First-principles data

[RPBE//rev-vdW-DF2] CH2CHCCH/Ru(10-15) adsorption system (remark: the same calculation in rev-vdW-DF2 missed its lab check): adsorption energy, with more negative values meaning stronger binding = -2.79 eV, energy of formation from CH4(g) and H2(g) = 4.33 eV
[HSE06 ΔSCF on r2SCAN geometries] zinc-blende SiGe (space group F-43m, #216), pair made of a phosphorus dopant on a silicon site and a phosphorus dopant on a germanium site, an ordered alloy, charge 0, atom: Ge with 1 P at 2.35 Å and 3 Si at 2.37 to 2.42 Å, 2.4 Å from the defect (remark: such values missed their lab check; one k-point can split like atoms by about 0.3 eV): Ge 2p binding energy shift with respect to the pristine bulk = 0.19 eV
[r2SCAN+rVV10] AbA BcB AbA BcB AbA BcB polytype of 6-layer MoS2, site order: bottom to top, uppercase = anion: perpendicular separation of neighbouring atomic planes across the gap between layers 1 and 2 from the bottom = 3.104 angstrom, perpendicular separation of neighbouring atomic planes across the gap between layers 2 and 3 from the bottom = 3.094 angstrom, perpendicular separation of neighbouring atomic planes across the gap between layers 3 and 4 from the bottom = 3.092 angstrom, perpendicular separation of neighbouring atomic planes across the gap between layers 4 and 5 from the bottom = 3.095 angstrom, perpendicular separation of neighbouring atomic planes across the gap between layers 5 and 6 from the bottom = 3.106 angstrom
[r²SCAN] In-Ga-Zn oxide (amorphous, 10:1:1 metal atomic ratio), In atom (neighbours O at 2.06, 2.12, 2.13, 2.17 and 2.51 Å; nearest metal In at 3.12 Å; 2.24 Å from the defect) at an O vacancy (charge +2; the missing O was bonded to 4 In; nearest metals In at 2.2 Å, In at 2.5 Å, In at 2.6 Å, In at 2.6 Å and In at 3.7 Å) (remark: not checked against measurements; a learned potential made the glass; without the cell's charged background, about 0.2 eV higher per unit of positive charge; with the core hole its sign may differ): In 1s binding energy shift in the initial-state approximation, relative to the In mean in the pristine film = 0.64 eV, In 1s binding energy shift in the initial-state approximation, relative to the same atom without the defect = 0.46 eV
[r²SCAN] In-Ga-Zn oxide (amorphous, 3:1:1 metal atomic ratio), O atom (neighbours Zn at 2.09 Å (which has 4 O), In at 2.14 Å (4 O), In at 2.15 Å (6 O), In at 2.33 Å (5 O); 2.88 Å from the defect) at an O vacancy (charge +1; the missing O was bonded to 4 In; nearest metals In at 2.1 Å, In at 2.2 Å, In at 2.5 Å, In at 2.6 Å and In at 3.6 Å) (remark: not checked against measurements; a learned potential made the glass; the structure isn't a minimum in HSE06; this form is never the stable one in HSE06): oxygen-17 isotropic hyperfine coupling (HFC) = -35.1 MHz, smallest-magnitude ¹⁷O A-tensor principal component = -23.8 MHz, ¹⁷O hyperfine tensor eigenvalue of second-largest magnitude = -24.1 MHz, largest-magnitude principal component of the oxygen-17 hyperfine interaction = -57.4 MHz
[r2SCAN+rVV10] lone Ag ad-atom on Pd(100) (remark: this method missed its lab check on metal adatoms; the slab's magnetism may be an artefact): E_ads (vs. isolated atom, negative = bound) = -3.121 eV
[r2SCAN+rVV10] Pca21-phase ZrO2 doped with 6.25% Gd and 6.25% Ga (cation-site basis) and containing 3.12% compensating O vacancies (O-site basis), zero pressure, one Zr28Gd2Ga2O62 SQS: density = 6.067 g/cc, effective polar phonon frequency ω_eff = 249 1/cm
[HSE06] β-Si3N4, pair made of a carbon dopant on a silicon site and a boron dopant on a silicon site, charge +1, spin 1, about Cs symmetry, nucleus: N with 1 B at 1.57 Å and 2 Si at 1.73 Å, 2.45 Å from the atom with the most spin, mean of 2 alike: ¹⁴N isotropic hyperfine coupling constant = 6.05 MHz, nitrogen-14 anisotropic hyperfine parameter (A∥ − a)/2 = 2.75 MHz, ¹⁴N nuclear quadrupole coupling constant = -2.19 MHz, asymmetry parameter η = 0.45, atomic spin population (Voronoi partitioning) = 0.095 electrons, net s-electron spin within the atom's projector augmented-wave sphere = 0.005 electrons
[LAK on r2SCAN geometries] In-Ga-Zn oxide (amorphous, 2:1:2 metal atomic ratio), Ga atom (bonded to 4 O; 3.93 Å from the defect) at an O vacancy holding one H (charge -1; as H on metal; the missing O was bonded to 2 In and 2 Zn; nearest metals Zn at 2.0 Å, In at 2.1 Å, In at 2.3 Å, Zn at 2.4 Å and Ga at 2.7 Å) (remark: such values missed their lab check; a learned potential made the glass; it may ionize in a larger cell; metals trap two of the electrons, and in HSE06 such forms are almost never as stable as charge +1; the sign means little, as η is near 1): NQCC C_Q for Ga-71 = 9.4 MHz
[r²SCAN] InP (F-43m) with Te on 3.12% of the P sites (6.1×10²⁰ cm⁻³), periodic array of neutral dopants, at the undoped r2SCAN+rVV10 lattice, no spin-orbit coupling (remark: the same calculation in HSE06 missed its lab check): calculated change in E_g with doping (host-like valence edge to host-like conduction edge) = 0.013 eV
[transition-state theory on ωB97M-V//r2SCAN+rVV10] OH-terminated amorphous Al2O3 (7.2 OH nm⁻²), reaction O-H* + MoO2Br2 → O-MoO2Br* + HBr at a full inhibitor layer of (dimethylamino)trimethylsilane (bound by SiMe3(NMe2) + H* → SiC3H9* + C2H7N; 2.7 per nm²), less one molecule per cell,, cell footprint 1.11 nm², gas pressure set to 10 Pa (remark: not checked against measurements; one patch of a glass that a learned potential made; the slab has a lower form; with estimated vibrations): Arrhenius activation energy for reaction from the adsorbed state (400 °C) = 0.76 eV, log k (base 10, k in s⁻¹) for the surface reaction from the adsorbed state at 400 °C = 7.5, common logarithm of the rate coefficient for the reverse process (per second) at 400 °C = 11.4, E_a for desorption of the gaseous product (Arrhenius, 400 °C) = 0.35 eV, log10 of the desorption rate constant of the gaseous product in s⁻¹ at 400 °C = 12.2, log10 of the reactive sticking coefficient at 400 °C = -0.1
[rev-vdW-DF2] H2 adsorbed on Al-terminated RuAl(100) precovered with 14.9 F per nm², lateral cell area: 1.07 nm² (remark: this method missed its lab check on clean surfaces; the surface itself rearranges): adsorption energy, with more negative values meaning stronger binding = -0.06 eV, adsorption energy difference from the bare surface (positive if weaker) = -0.01 eV
[transition-state theory on rev-vdW-DF2//r2SCAN+rVV10] clean Cu(111) surface, HfCl4 adsorbed on a full inhibitor layer of butanethiol (bound by BuSH → C4H9S* + ½ H2; 6.1 per nm²), less one molecule per cell,, slab cell with a surface area of 1.48 nm² (remark: not checked against measurements; with estimated vibrations): decadic logarithm of the molecular desorption rate constant in s⁻¹ at 150 °C = 12.4
[PBEsol] rutile TiO2 with 1 Al for Ti and 1 Ta for Ti in 8 formula units, lowest arrangement found, (110) film at -2% biaxial strain, space group Cm, the ideal rutile cell's axes a ≤ b, single domain at 0 K and fixed strain (remark: the same calculation in r2SCAN+rVV10 missed its lab check; for one orientation of the dopants; the cell is polar, so this may be a frozen ferroelectric's response; undoped rutile TiO2 comes out much too soft): relative permittivity normal to the film between −1 and +1 MV/cm = 95.6, through-thickness polarization induced by a 1 MV/cm field (polarity with the weaker response) = 7.85 μC cm⁻², stored energy density U (E = 1 MV/cm, out of plane, stiffer polarity) = 3.89 J/cm³
[harmonic transition-state theory on RPBE//rev-vdW-DF2] reaction TiBr4* + SiH3* → TiBr3* + SiH3Br* on the Si-terminated C54-TiSi2(111) surface: log₁₀(k_1/s⁻¹), forward step, per site with θ = 1 for each adsorbed reactant, T = 200 °C = 5.8, log₁₀(k_1/s⁻¹), forward step, per site with θ = 1 for each adsorbed reactant, T = 300 °C = 6.9, log₁₀(k_1/s⁻¹), forward step, per site with θ = 1 for each adsorbed reactant, T = 400 °C = 7.6
[LAK on r2SCAN geometries] In-Ga-Zn oxide (amorphous, 2:1:3 metal atomic ratio), O atom (bonded to 2 In, 1 Ga and 1 Zn; 2.81 Å from the defect) at an O vacancy holding one H (charge -1; as H on metal; the missing O was bonded to 1 In, 2 Ga and 1 Zn; nearest metals Ga at 1.3 Å, In at 1.7 Å, Zn at 2.7 Å, Ga at 3.1 Å and Zn at 3.3 Å) (remark: such values missed their lab check; a learned potential made the glass; metals trap two of the electrons, and in HSE06 such forms are almost never as stable as charge +1): ¹⁷O quadrupolar coupling constant C_Q = 2.40 MHz
[PBEsol on r2SCAN geometries] Ga_i in a-Si:H ([H] = 10 at.%), q = +1, mean over supercells (remark: not checked against measurements; a learned potential made the glass; a saddle is unconfirmed; may be too low, as a lower state was found): barrier to diffuse 10 Å from its lowest-energy site = 1.82 eV
[RPBE-D3//r2SCAN+rVV10] CF2 adsorbed on bare GaAs(110), coverage 0.74 per nm², intact (remark: the same calculation in r2SCAN+rVV10 missed its lab check; a bond of the surface opens): E_ad (negative values indicate attraction to the surface) = -0.96 eV
[r2SCAN + T-matrix and Boltzmann transport] wurtzite ZnO (space group P6_3mc, #186), germanium dopant on a zinc site, q = +2, n_def = 1 × 10²⁰ cm⁻³, no scattering by free carriers (remark: this method missed its lab check on dopants that give free carriers; the defect's scattering is probably a little low; the longest shear waves are probably too slow): average rate of phonon scattering by defects at 0.5 THz from bond-stiffness changes alone = 0.016 ns⁻¹, average rate of phonon scattering by defects at 1 THz from bond-stiffness changes alone = 0.27 ns⁻¹
[r²SCAN] In-Ga-Zn oxide (amorphous, 1:1:2 metal atomic ratio), Zn atom (bonded to 5 O; 3.55 Å from the defect) at an O vacancy (charge 0; the missing O was bonded to 2 Ga and 1 Zn; nearest metals Ga at 1.6 Å, Ga at 1.6 Å, Zn at 2.4 Å, Zn at 3.2 Å and Zn at 3.6 Å) (remark: not checked against measurements; a learned potential made the glass; with the core hole its sign may differ): Zn 1s binding energy shift in the initial-state approximation, relative to the Zn mean in the pristine film = -0.24 eV, Zn 1s binding energy shift in the initial-state approximation, relative to the same atom without the defect = 0.01 eV
[ωB97X-D3(BJ)] gas-phase formation of Rh(SiHCl2)(PF3)2 and HCl from RhCl(PF3)2 and SiH2Cl2 by silylation: newly formed Rh–Si bond distance in product 1 = 2.23 angstrom, Mayer bond order of the new Rh-Si bond in the first product = 1.14, charge on Rh in the first product from Hirshfeld population analysis = 0.04 e, distance between the newly bonded H and Cl atoms in the second product = 1.28 angstrom, Mayer bond order of the new H-Cl bond in the second product = 0.99
[PBEsol] tetragonal (P42/nmc) ZrO2 with Ti on 12.5% of the cation sites, clamped to the polar phase's (111) plane at 0% biaxial strain, in its own lowest orientation, one quasi-random Zr28Ti4O64 cell (remark: the same calculation in r2SCAN+rVV10 missed its lab check; the tetragonal cell is distorted, and is tetragonal only on average): orientationally averaged static dielectric constant, clamped cell = 53.6, static permittivity normal to the film at fixed strain, with its fourfold axis at about 55° to the film's normal = 54.3, minimum principal value of the static relative permittivity tensor at fixed strain = 20.9, median principal value of the static relative permittivity tensor, constant strain = 64.0, largest principal static ε_r at constant strain = 75.8
[PBEsol] 2×1-reconstructed (100) face of silicon with each row consisting of identically oriented NH2–Si–Si–H dimers, band of the Hf-Cl stretch of Cl bonded to Hf (mixed with the motion of the slab's own bonds; the lower in wavenumber of 2 such; one mode per cell) at the reacting site after the step N-H* + HfCl4 → N-HfCl3* + HCl, A_cell = 1.2 nm² (remark: the product may have lower forms): mean internuclear distance r of the bonds taking part in the stretch = 2.403 angstrom
[PBEsol + Landauer transport] (20-21) twinning boundary in the WC-type phase of TaN (remark: the same calculation in r2SCAN missed its lab check on pure metals' clean boundaries; a lower structure may exist; sensitive to the cell, as the crystal has few channels): ASR (area-specific resistance) = 52.6 fΩ m², average reflection probability R = 69.7 %, area-normalised Landauer conductance, G/A = 0.01325 ×10¹⁵ S/m²
[PBEsol] SrTiO3 (perovskite, 4 f.u. cell, 3 Ba in place of Sr), lowest arrangement found, (001) film at -1% biaxial strain, space group Pm, pseudocubic axes a ≤ b (remark: the same calculation in r2SCAN+rVV10 missed its lab check; functionals give different space groups; for one orientation of the dopants; the cell is polar, so this may be a frozen ferroelectric's response; r2SCAN+rVV10 missed a lab check of how strain shifts anatase's soft mode; omits the quantum motion that keeps real SrTiO3 non-polar): soft-mode frequency ω_s in the a direction = 68 1/cm, soft-mode frequency ω_s in the b direction = 68 1/cm, soft-mode wavenumber along c = 79 1/cm, a-axis soft-mode contribution normalized to the a-axis ionic dielectric constant = 0.55, soft-mode share of the b-axis lattice permittivity = 0.55, proportion of the ionic dielectric response along c arising from the soft phonon = 0.11
[RPBE//rev-vdW-DF2] CH3CNC on Ni-terminated δ-Ni2Si(100), indexed with b < a < c (remark: the same calculation in rev-vdW-DF2 missed its lab check): ΔE_f (vs. CH4(g), NH3(g), H2(g)) = 5.61 eV
[PBEsol (partly with r2SCAN force constants) + T-matrix and Boltzmann transport] 4H-SiC, yttrium dopant on a carbon site, 4H crystal, defect of charge +3, Y shifted off the k-type C site as in a vacancy-interstitial complex, carrier-phonon scattering omitted, orientation-averaged (remark: the same calculation in r2SCAN missed its lab check on dopants that give free carriers; the defect's scattering is probably a little low; rough, as it's largely extrapolated to long waves; from a small supercell, whose images affect the defect strongly; sensitive to a small gap between the defect's levels): κ_L at room temperature with 1 × 10²¹ defects/cm³ = 40.7 W m-1 K-1
[transition-state theory on r2SCAN+rVV10] Hf2Si2O5N2 with an amorphous structure, reaction Hf-O + HF → Hf-F + H-O of one molecule with one Hf-O bond, for one 2.04 Å bond between the attacked Hf (bound to 2 N, 3 O) and the leaving O (bound to 3 Hf, at 100° and 143° to the bond), selected for a low-energy transition state (remark: not checked against measurements; a learned potential made the glass; may be several orders of magnitude too high; the search is unsure in glasses with a metal; rough, as the saddle's unstable mode wasn't resolved; the attacked bond doesn't fully break; no tunnelling or back reaction): log10 of the first-order rate constant in s⁻¹ at 25 °C for a molecule adjacent to the bond = 10.8, common logarithm of the rate per bond in s⁻¹ at sorption equilibrium with 1 bar of gas at 25 °C = 10.8
[LDA] Pca21-phase ZrO2 doped with 6.25% Gd and 3.12% Ti (cation-site basis) and containing 1.56% compensating O vacancies (O-site basis), no applied stress, random alloy modelled by one Zr29Gd2TiO63 SQS, single-domain, axis convention: 1 the longest axis, 3 parallel to P on the fluorite-referenced branch (remark: not checked against measurements): second-order elastic constant C44 = 76 GPa, second-order elastic constant C55 = 77 GPa, second-order elastic constant C66 = 112 GPa
[r2SCAN + T-matrix and Boltzmann transport] c-BP, oxygen dopant on a phosphorus site, uncharged, spin moment 1 μ_B per defect, 1e20 defects per cm³ (remark: this method missed its lab check; leaves out scattering by the defect's spin or reorientation): average rate of phonon scattering by defects at 1.5 THz from bond-stiffness changes alone = 0.067 ns⁻¹, average rate of phonon scattering by defects at 2 THz from bond-stiffness changes alone = 0.22 ns⁻¹, average rate of phonon scattering by defects at 3 THz from bond-stiffness changes alone = 1.2 ns⁻¹, average rate of phonon scattering by defects at 4 THz from bond-stiffness changes alone = 4.9 ns⁻¹, average rate of phonon scattering by defects at 6 THz from bond-stiffness changes alone = 58 ns⁻¹, average rate of phonon scattering by defects at 8 THz from bond-stiffness changes alone = 82 ns⁻¹
[rev-vdW-DF2] O3 adsorbed at the bare (100) facet of TiN, intact molecule, surface coverage 0.86 nm^-2 (remark: at best metastable, as a reacted form is lower in r2SCAN+rVV10): shortest O_ads–Ti_surf bond distance = 1.89 angstrom
[HSE06 on r2SCAN+rVV10 geometries] wurtzite GaN doped with 25% Sc on the cation sites, (0001) epitaxial film, biaxial strain of +1%, alloy modelled by one Ga36Sc12N48 SQS, spatially uniform P reversal passing through hexagonal BN-like layers: calculated energy gap (at the transition state) = 3.09 eV